DFT results

CuO (space group P4₂/mmc), (101) slab, 7.7 Å thick layer by revPBE+D3(BJ) -> work function Φ 5.36 eV; vs experiment: CuO (C2/c): work function = 5.34 eV (photoemission)
O₆Pb₂SnTi (space group P4mm), neutral tin-on-titanium antisite, 40-atom cell, chemical potentials of the pure elements by r²SCAN+SOC (remark: doubtful: it includes the strain energy of another functional's geometry) -> formation energy E_f 5.15 eV
AsBiLuY (space group R3m) by PET-OMAD-S (machine-learned potential) -> shear modulus (VRH average) 28.18 GPa, isotropic Young's modulus in the Voigt–Reuss–Hill (VRH) scheme 73.25 GPa, elastic stiffness c11 91.40 GPa, elastic stiffness c12 36.57 GPa, elastic stiffness c13 51.24 GPa, elastic stiffness c33 88.62 GPa
Al2TeSe (space group R3m), sheet, 1 layer by r²SCAN+rVV10 (remark: doubtful) -> conduction band minimum below the vacuum level 3.60 eV
FeIn₂MnO₆ (space group P-6m2), neutral indium monovacancy, calculated in a cell of 30 atoms by GGA-PBE -> average DOS within approximately ±0.4 eV of the Fermi level 0.249 states/eV per atom, cell spin magnetic moment 21.49 Bohr magnetons, largest single-site spin moment (m_max) 3.334 Bohr magnetons
w-BN, (10-10) slab, 6.6 Å thick layer by r²SCAN -> surface energy -0.47 J m-2
orthorhombic LaO₃Sc, (100) slab, 11.5 Å thick layer by GGA-PBEsol -> ionisation energy 5.63 eV
orthorhombic GeS (space group Pnma), sheet, 1 layer by vdW-DF-C09 (remark: doubtful: it relaxed to a cell whose proportions differ from the given one's by over 8%) -> hole effective mass (harmonic mean over directions) 0.210 m_0
pyrite-type MgTe₂, (111) slab, 8.2 Å thick layer by LAK (remark: doubtful: it includes the strain energy of another functional's geometry) -> surface energy 0.64 J m-2
PdSSe (space group P2₁/c), (010) slab, 11.4 Å thick layer by vdW-DF2 (remark: doubtful: it includes the strain energy of another functional's geometry) -> surface energy 0.58 J m-2
BaCaH₆Li₂ (space group Fm-3m) by MACE-MPA-0 (machine-learned potential) -> formation energy from the elements -0.54 eV per atom
rock-salt MgO, (001) slab, 16.8 Å thick layer by HSE -> calculated energy gap 5.03 eV; vs experiment: bulk MgO (rock-salt, Fm-3m): band gap = 7.8 eV (approximate)
CdMgO₆Sn₂ (space group R3), substitutional aluminum on the tin site (site 2 of 2), dopant: Al, 25% by GGA-PBE -> cell spin magnetic moment 1 Bohr magnetons, largest single-site spin moment (m_max) 0.145 Bohr magnetons
scheelite-type O₄SiZr by HSE06@PBE -> calculated minimum vertical band gap 6.422 eV
S₈Sn₃Zr (space group C2/m), atomically thin sheet, 1L by DFT-LDA -> conduction band minimum below the vacuum level 6.17 eV
BiInO3 (space group R32), neutral In-on-Bi antisite, 30-atom cell, from the pure elements by AM05 (remark: doubtful: it includes the strain energy of another functional's geometry) -> formation energy E_f -1.14 eV
ordered Hf₀.₅Zr₀.₅O₂ (space group Pmmn), (100) slab, 7.1 Å thick layer by HSE06@PBE -> ionisation energy 6.88 eV
Mo4S3Te5 (space group Pm), Br substituting for S (site 1 of 3), 1 in 6 by r²SCAN+rVV10 (remark: doubtful: it includes the strain energy of another functional's geometry) -> substitution energy 1.42 eV
MoAlB MAB phase (space group Cmcm), neutral Mo vacancy, 30-atom cell, from the pure elements by GGA-PBEsol -> formation energy E_f 2.89 eV
AgCuTi₄ (space group P4/mmm), (110) slab, 8.2 Å thick layer by r²SCAN+rVV10 (remark: doubtful: it includes the strain energy of another functional's geometry) -> surface energy 2.33 J m-2
In6As5Sb (space group Pm), Ge substituting for As (site 4 of 5), 1 in 10 by GGA-PBE (remark: doubtful: it includes the strain energy of another functional's geometry) -> substitution energy 1.15 eV
MgS₃Se₂Zn₄ (space group R3m) by GGA-PBE -> bulk elastic modulus 62 GPa
Al₃CuNi₂ (space group Cmmm) by GGA-PBEsol -> unit-cell parameter a 4.082 angstrom, lattice constant b 12.27 angstrom, unit-cell parameter c 2.893 angstrom
Co₃Ir (space group P6₃/mmc), substitutional palladium on the iridium site, site fraction 1/6 by GGA-PBE -> average DOS within approximately ±0.4 eV of the Fermi level 1.233 states/eV per atom, spin polarization P close to the Fermi level -16.52 %, cell spin magnetic moment 31.22 Bohr magnetons, largest single-site spin moment (m_max) 1.635 Bohr magnetons